Computed values

C4Si3Ti [P3m1] by rev-vdW-DF2 -> reciprocal of the direction-averaged inverse hole effective mass 0.728 m_0
Al3As3In2P2 [R3m] by AM05 -> reciprocal of the direction-averaged inverse hole effective mass 0.219 m_0
GaN6Sc5 [C2/m] by r²SCAN -> reciprocal of the direction-averaged inverse hole effective mass 0.373 m_0
C2SiZr [P3m1] by GLLB-SC (remark: doubtful) -> reciprocal of the direction-averaged inverse hole effective mass 3.885 m_0
tungsten trioxide [Pm-3m], uniaxial [001] strain of -4.5% by r²SCAN (remark: doubtful) -> reciprocal of the direction-averaged inverse hole effective mass 1.675 m_0
AlO6ScY2 [P4/mmm] by GGA-PBEsol -> reciprocal of the direction-averaged inverse hole effective mass 0.816 m_0, VRH shear modulus G 112.5 GPa, E_VRH 282.3 GPa, elastic stiffness coefficient c11 342.8 GPa, elastic stiffness coefficient c12 147.9 GPa
HfOS [P213], +0.75% biaxial strain in the (001) plane by GGA-PBEsol -> reciprocal of the direction-averaged inverse hole effective mass 0.594 m_0, ΔE vs. the undeformed cell 1.128 meV per atom, avg. in-plane stress (+ = tension) 1.744 GPa
AlAs5Ga6P2 [R3m], uniaxial [0001] strain of +2% by r²SCAN -> reciprocal of the direction-averaged inverse hole effective mass 0.178 m_0, ΔE vs. the undeformed cell 3.912 meV per atom, longitudinal stress in uniaxial tension (+) or compression (−) 2.911 GPa
tin monoxide, nanosheet, uniaxial strain ε_xx = -3%, x ∥ shortest lattice vector by r²SCAN -> reciprocal of the direction-averaged inverse hole effective mass 2.920 m_0, ΔE vs. the undeformed cell 0.016 meV per atom, 2D uniaxial stress σ (positive in tension) -0.055 N/m
cubic BaTiO3 [Pm-3m], +1.8% shear strain between [001] and [110] by WC -> reciprocal of the direction-averaged inverse hole effective mass 1.101 m_0, ΔE vs. the undeformed cell 1.625 meV per atom, shear stress 2.288 GPa
Ba2BiO6Ta [I4/m], same cell size and shape as Sr2BiTaO6 by LDA -> reciprocal of the direction-averaged inverse hole effective mass 0.393 m_0
germanium selenide [P63mc], at p = 2 GPa by r²SCAN -> reciprocal of the direction-averaged inverse hole effective mass 0.272 m_0
GaB3N2P2 [Pmm2], at 2 GPa by LDA -> reciprocal of the direction-averaged inverse hole effective mass 0.363 m_0
Mg8S7Se [P3m1] by LDA -> reciprocal of the direction-averaged inverse hole effective mass 0.693 m_0
Al3GaN4 [P-4m2], (110) biaxial strain, ε = -2.4% by GGA-PBEsol (remark: doubtful) -> reciprocal of the direction-averaged inverse hole effective mass 0.659 m_0
BST50 [P4mm] by GGA-PBEsol -> reciprocal of the direction-averaged inverse hole effective mass 1.290 m_0
OS3Tl2Y2 [Pm], under biaxial strain of +2% in the (001) plane, other dimensions fixed by r²SCAN+rVV10 -> reciprocal of the direction-averaged inverse hole effective mass 0.446 m_0
cubic cesium silver indium chloride, uniaxial [111] strain of -2% by GGA-PBEsol (remark: doubtful) -> reciprocal of the direction-averaged inverse hole effective mass 0.611 m_0
ClMg2P [R3m] by r²SCAN (remark: doubtful) -> reciprocal of the direction-averaged inverse hole effective mass 0.480 m_0
BaCaO6Sn2 [P4/mmm] by GGA-PBEsol (remark: doubtful) -> reciprocal of the direction-averaged inverse hole effective mass 0.981 m_0
O8Si3Zr [Fmm2], uniaxial [001] strain of -3% by GGA-PBE (remark: doubtful) -> reciprocal of the direction-averaged inverse hole effective mass 2.086 m_0
Br2Cs3I3Rb2 [I4/mmm], uniaxial [001] strain of +1.6% by GGA-PBE -> reciprocal of the direction-averaged inverse hole effective mass 1.143 m_0, ΔE vs. the undeformed cell 1.147 meV per atom, longitudinal stress in uniaxial tension (+) or compression (−) 0.443 GPa
Al3As6B2Ga [Cm], (001) biaxial strain, ε = -0.5% by GGA-PBE -> reciprocal of the direction-averaged inverse hole effective mass 0.210 m_0, ΔE vs. the undeformed cell 0.544 meV per atom, avg. in-plane stress (+ = tension) -0.790 GPa
copper tungsten sulfide, nanosheet, +1% in-plane uniaxial strain perpendicular to the shortest lattice vector by GGA-PBEsol -> reciprocal of the direction-averaged inverse hole effective mass 0.550 m_0, ΔE vs. the undeformed cell 0.652 meV per atom, 2D uniaxial stress σ (positive in tension) 0.576 N/m
columbite titanium dioxide, uniaxial [010] strain of -1% by GFN1-xTB (tight binding) -> reciprocal of the direction-averaged inverse hole effective mass 1.027 m_0, ΔE vs. the undeformed cell 0.565 meV per atom, longitudinal stress in uniaxial tension (+) or compression (−) -1.867 GPa [experimental value: unstrained TiO2 (anatase, I41/amd): hole mass 0.8 m_e (298 K)]
Al3LuO6 [R3] by LDA (remark: doubtful) -> reciprocal of the direction-averaged inverse hole effective mass 2.316 m_0
InAlSb2 [P3m1], -1.5% biaxial strain in the (0001) plane by LDA -> reciprocal of the direction-averaged inverse hole effective mass 0.082 m_0
ScAlN2 [R-3m], +1% uniaxial strain along [11-20] by AM05 -> reciprocal of the direction-averaged inverse hole effective mass 0.476 m_0, ΔE vs. the undeformed cell 1.206 meV per atom, longitudinal stress in uniaxial tension (+) or compression (−) 4.020 GPa
sodium metasilicate [Cmc21], (010) biaxial strain, ε = +2.4% by revPBE (remark: doubtful) -> reciprocal of the direction-averaged inverse hole effective mass 3.387 m_0
aluminum phosphate [I-4], (001) biaxial strain, ε = -1.5% by optB88-vdW -> reciprocal of the direction-averaged inverse hole effective mass 5.503 m_0
wurtzite aluminum nitride by GGA-PBEsol -> reciprocal of the direction-averaged inverse hole effective mass 0.652 m_0
yttrium orthoaluminate [Cm] by RPBE (remark: doubtful) -> reciprocal of the direction-averaged inverse hole effective mass 1.030 m_0